Calculations on a sheet of B4N3P (space group R-3m, rhombohedral) (1L nanosheet) with HSE06@PBE (remark: doubtful) yield an ionization potential of 6.59 eV.